Calculated properties

crystal	symmetry	case	functional	remark	result
Sn2Ti2ZrSe10	C2/m, #12	atomically thin sheet, 2 monolayers	HSE06+D3(BJ)	-	ionisation energy 6.06 eV
InSiTe3	P-31m	-	hybrid DFT (HSE06)	-	calculated largest energy gap near the Fermi level 0.967 eV; calculated electronic gap between occupied and empty levels 0.967 eV
AgPtY2	P4/mmm, #123	(1 1 0) face, thickness t = 7.4 Å	WC	doubtful	density of states within about 0.2 eV of the Fermi energy 0.800 states/eV per atom
InAgPtSc	F-43m, #216	(1 1 0) face, thickness t = 7.0 Å	hybrid DFT (HSE06)	doubtful: it includes the strain energy of another functional's geometry	surface energy σ 1.11 J/m^2
ScOBr	-	neutral V_O center in a sheet, periodic cell with 24 atoms	DFT (r2SCAN)	-	ionisation energy 5.46 eV
GaCuAu2Sc4	R-3m, #166	(11-20) face, thickness t = 7.0 Å	hybrid DFT (HSE06)	doubtful: it includes the strain energy of another functional's geometry	surface energy σ 1.26 J/m^2
Cu6La2Sr	-	thin (10-10)-oriented layer, ~13 Å thick ({11-20} of the parent hexagonal lattice), outermost Cu replaced by Ag	DFT (r2SCAN)	-	work function Φ 3.60 eV
WNaKO2F4	P4/nmm, #129	neutral V_O center (site 1 of 2), periodic cell with 36 atoms	r²SCANh	doubtful	calculated largest energy gap near the Fermi level 1.621 eV; total spin magnetic moment of the cell 0.500 μB; largest atomic spin magnetic moment 0.434 μB
beta-V2O5	P21/m, #11	Al_V center (4-fold site), 1 out of 8	LDA+U	doubtful: the moment doesn't fit the electron count, so bands are partly filled on this k-mesh	total spin magnetic moment of the cell 0.800 μB; largest atomic spin magnetic moment 0.632 μB
Sn4Au	-	thin (010)-oriented layer, t ≈ 12 Å, outermost Sn atoms replaced with In	DFT (PBEsol)	doubtful	density of states within about 0.2 eV of the Fermi energy 0.470 states/eV per atom
AgYSrSTe2	Cmcm, #63	(0 1 0) face, thickness t = 7.1 Å	DFT (r2SCAN)	-	surface energy σ 0.52 J/m^2
Ni2Se3	R-3c, #167	-	HISS	-	density of states within about 0.2 eV of the Fermi energy 0.429 states/eV per atom
La2ScGe2	-	(100) film, about 8 Å thick (on the ordered crystal's own axes), with Lu for the outermost La	DFT (PBEsol)	-	density of states within about 0.2 eV of the Fermi energy 1.064 states/eV per atom
CrTi2Zr2N5	R3m, #160	neutral V_Zr center (site 2 of 2), periodic cell with 40 atoms	r²SCAN+rVV10	-	density of states within about 0.4 eV of the Fermi energy 0.296 states/eV per atom; spin polarization P close to the Fermi level -5.45 %; largest atomic spin magnetic moment 2.466 μB
MoCu2O5	C2/m, #12	neutral V_O center (1-fold site), periodic cell with 32 atoms	DFT (PBEsol)	doubtful: the moment doesn't fit the electron count, so bands are partly filled on this k-mesh	calculated electronic gap between occupied and empty levels 0.000 eV
CuY2Mg3	R-3m, #166	neutral V_Cu center, periodic cell with 24 atoms	LDA+SOC	-	density of states within about 0.4 eV of the Fermi energy 1.028 states/eV per atom
Ga2AlAgBa	C2, #5	-	DFT (PBEsol)	-	density of states within about 0.4 eV of the Fermi energy 0.419 states/eV per atom
Zn8Ag2AuCu3	Pm, #6	-	DFT (PBEsol)	-	calculated bandgap 0.00 eV
Ga3N2P	Imm2, #44	(1 0 0) face, thickness t = 6.8 Å	BEEF-vdW	doubtful: it includes the strain energy of another functional's geometry	surface energy σ 0.98 J/m^2
Sc5GeSe5	P-1, #2	neutral Sc_i center, 33-atom supercell, elemental reference states	DFT (r2SCAN)	-	formation energy -1.45 eV
CaNb2Ir2	I4/mmm	Pd substituting for Ir, 1 in 10	hybrid DFT (HSE06)	-	density of states within about 0.4 eV of the Fermi energy 0.427 states/eV per atom
Ga3InCu8Ti2Sc2	I4/mmm, #139	-	DFT (PBEsol)	-	magnetization M 0.06 μB per atom
Y12SiGeTe6Se4	C2/m	-	BEEF-vdW	doubtful: it includes the strain energy of another functional's geometry	mixing energy relative to Y6SiTe3Se2 and Y6GeTe3Se2 in the C2/m structure -0.175 meV per atom
TaMoReSe6	Cm	sheet, 3 layers	optB88-vdW	doubtful	ionisation energy 5.05 eV